Simulation summary

r²SCAN predicts that MoO [R3m] has a mass per unit volume of 8.08 g/cm³, an energy above the convex hull of competing phases of 298 meV atom⁻¹, a cohesive energy E$_c$ of 5.52 eV per atom and an electronic density of states at the Fermi level N(E$_F$) of 0.36 per eV per atom.
r²SCAN predicts that orthorhombic AlPO$_4$ [Pnma, orthorhombic] has a mass per unit volume of 1.92 g/cm³, an energy above the convex hull of competing phases of 19 meV atom⁻¹ and a cohesive energy E$_c$ of 5.90 eV per atom. As measured, AlPO4 (trigonal, P3121) has a density of 2.56 g/cm³ (single crystal, 298 K).
r²SCAN predicts that rhombohedral CaMo$_6$S$_8$ [R-3, rhombohedral] has a mass per unit volume of 5.16 g/cm³, an energy above the convex hull of competing phases of -17 meV atom⁻¹, a cohesive energy E$_c$ of 5.00 eV per atom and an electronic density of states at the Fermi level N(E$_F$) of 0.68 per eV per atom.
r²SCAN gives trigonal LiAg$_2$F$_6$ [P321, trigonal] a mass per unit volume of 4.94 g/cm³, an energy above the convex hull of competing phases of 34 meV atom⁻¹ and a cohesive energy E$_c$ of 3.07 eV per atom.
r2SCAN+U predicts that triclinic Sr$_{16}$Cu$_8$O$_{23}$ [P-1, triclinic] has a mass per unit volume of 5.43 g/cm³ and an energy above the convex hull of competing phases of 13 meV atom⁻¹.
r²SCAN gives trigonal La$_3$SnTe$_2$ [P-3m1, trigonal] a mass per unit volume of 6.22 g/cm³, an energy above the convex hull of competing phases of 41 meV atom⁻¹, a cohesive energy E$_c$ of 4.83 eV per atom and an electronic density of states at the Fermi level N(E$_F$) of 0.41 per eV per atom.
r2SCAN+rVV10 predicts that monoclinic Ag$_2$Pt$_3$S$_4$ [P2$_1$/c, monoclinic] has a mass per unit volume of 9.50 g/cm³ and a cohesive energy E$_c$ of 4.48 eV per atom.
r2SCAN+rVV10 gives monoclinic SrCoMoN$_3$ [P2$_1$, monoclinic] a mass per unit volume of 5.43 g/cm³, an energy above the convex hull of competing phases of 79 meV atom⁻¹ and a cohesive energy E$_c$ of 5.20 eV per atom.
r²SCAN predicts that orthorhombic SrCaMoTe$_4$ [Pnma, orthorhombic] has a mass per unit volume of 4.45 g/cm³, an energy above the convex hull of competing phases of 284 meV atom⁻¹ and a cohesive energy E$_c$ of 3.63 eV per atom.
r²SCAN predicts that orthorhombic BaCaAuAs$_2$ [Cmc2$_1$, orthorhombic] (NM calculation) has a mass per unit volume of 6.45 g/cm³, a cohesive energy E$_c$ of 3.61 eV per atom and an electronic density of states at the Fermi level N(E$_F$) of 0.615 per eV per atom.
r²SCAN gives BeZnP2 [Pca21] a mass per unit volume of 3.49 g/cm³, an energy above the convex hull of competing phases of 114 meV atom⁻¹ and a cohesive energy E$_c$ of 3.23 eV per atom.
r²SCAN predicts that hexagonal BaSr$_2$Be$_6$Al$_3$As$_9$ [P6$_3$, hexagonal] has a mass per unit volume of 4.30 g/cm³, an energy above the convex hull of competing phases of 107 meV atom⁻¹ and a cohesive energy E$_c$ of 3.71 eV per atom.
r2SCAN+U predicts that alpha-LiFe$_5$O$_8$ has a mass per unit volume of 4.74 g/cm³ and an energy above the convex hull of competing phases of -16 meV atom⁻¹. Experimentally, it has a density of 4.752 g/cm³ (inverse spinel).
r²SCAN gives monoclinic Mg$_2$MoO$_5$ [P2$_1$/m, monoclinic] a mass per unit volume of 3.91 g/cm³, an energy above the convex hull of competing phases of 93 meV atom⁻¹ and a cohesive energy E$_c$ of 5.43 eV per atom.
r2SCAN+rVV10 gives rhombohedral K$_2$P [R-3m, rhombohedral] a mass per unit volume of 1.99 g/cm³, an energy above the convex hull of competing phases of 30 meV atom⁻¹ and a cohesive energy E$_c$ of 2.22 eV per atom.
r2SCAN+U predicts that orthorhombic Co$_3$(AsO$_4$)$_2$ [Cmce, orthorhombic] has a mass per unit volume of 5.32 g/cm³ and an energy above the convex hull of competing phases of -21 meV atom⁻¹. Experiment gives Co3(AsO4)2 (P21/c) a density of 5.2 g/cm³ (single crystal, X-ray density, X-ray diffraction).